Simulation summary

CaPbZr2O6 (P4/mmm) / DFT (PBEsol) / formation energy: -2.9 eV per atom
gallium orthovanadate (No. 65) / vdW-DF-C09 / formation energy: -2.3 eV per atom
sodium bismuth disulfide (No. 141) / PBE+D3(BJ) / formation energy: -0.9 eV per atom
Co1 Cu3 Ni2 (No. 8) / DFT (PBEsol) / formation energy: 0.2 eV per atom